First-principles data

compound & space group & case & functional & remark & result & observed \\
\hline
SO2 & P21 & at 1.5 GPa & HSE06+D3 & - & calculated E_gap 3.98 eV & - \\
monoclinic AlGaSTe₂ & No. 9 & - & PBEsol & - & ⟨ε_∞⟩ 8.072; long-wavelength refractive index n_∞ averaged over polarisation directions 2.841 & - \\
trigonal Zn₃La₂ & No. 164 & at the lattice parameters of Sr₂Zn₃ & PBEsol & doubtful & unscreened plasma frequency along c 1.832 eV & - \\
AlN & - & under biaxial strain of -2.25% in the (112̄0) plane & r2SCAN & - & lattice parameter a 3.067 angstrom; lattice constant c 4.867 angstrom; density 3.371 g/cm3; mean nearest-neighbour (NN) spacing 1.865 angstrom; smallest first-neighbour distance of aluminum 1.865 angstrom; distance from Al to its farthest first-shell neighbor 1.877 angstrom & unstrained AlN (hP4, P63mc): a = 3.11 Å; unstrained AlN (point group 6mm, P63mc): density = 3.26 g/cm³ \\